Q: What does PBE give for a TiPtSi2(010) slab [P21/m, monoclinic] (7.4 Å slab)?
A: The density of electronic states g(E) within roughly 0.2 eV on either side of the Fermi level is 0.792 states/eV per atom.

Q: What does LDA give for the (11-20) surface of NiAs-type NiTe [P63/mmc] (6.0 Å film)?
A: The density of electronic states g(E) within roughly 0.2 eV on either side of the Fermi level is 0.750 states/eV per atom.

Q: What does PBE+D3 give for a CdAg(11-20) slab [P-6m2, hexagonal] (6.0 Å slab) (remark: doubtful)?
A: The density of electronic states g(E) within roughly 0.2 eV on either side of the Fermi level is 0.318 states/eV per atom.

Q: What does r2SCAN give for a Th2Cu(101) slab [I4/mcm, tetragonal] (11.1 Å slab)?
A: The density of electronic states g(E) within roughly 0.2 eV on either side of the Fermi level is 1.138 states/eV per atom.

Q: What does PBE give for a MoSi3C4(11-20) slab [P3m1, trigonal] (7.8 Å slab)?
A: The density of electronic states g(E) within roughly 0.2 eV on either side of the Fermi level is 0.272 states/eV per atom.

Task: estimate the WC result for an In(0001) slab [R-3m, rhombohedral] (9.8 Å slab).
Answer: density of electronic states g(E) within roughly 0.2 eV on either side of the Fermi level 0.516 states/eV per atom

Task: estimate the LDA result for a TiGa3(111) slab [Pm-3m, cubic] (6.8 Å slab).
Answer: density of electronic states g(E) within roughly 0.2 eV on either side of the Fermi level 0.572 states/eV per atom

Task: estimate the r²SCAN+rVV10 result for a Pt(110) slab [Fm-3m, cubic] (4.2 Å slab).
Answer: density of electronic states g(E) within roughly 0.2 eV on either side of the Fermi level 2.305 states/eV per atom

Task: estimate the LDA result for a two-dimensional crystal of NbSSe [P-3m1, trigonal] (N = 3 layers).
Answer: density of electronic states g(E) within roughly 0.2 eV on either side of the Fermi level 0.887 states/eV per atom

Task: estimate the PBEsol result for an IrPt4(001) slab [I4/m, tetragonal] (7.9 Å slab).
Answer: density of electronic states g(E) within roughly 0.2 eV on either side of the Fermi level 1.576 states/eV per atom

Task: estimate the PBE result for hexagonal NiSe [P63/mmc].
Answer: density of electronic states g(E) within roughly 0.2 eV on either side of the Fermi level 0.602 states/eV per atom and average band velocity magnitude at EF 4.309 10⁵ m/s

Q: What does LDA give for Pt3Se4Te2 [P3m1, trigonal]?
A: The density of electronic states g(E) within roughly 0.2 eV on either side of the Fermi level is 0.348 states/eV per atom.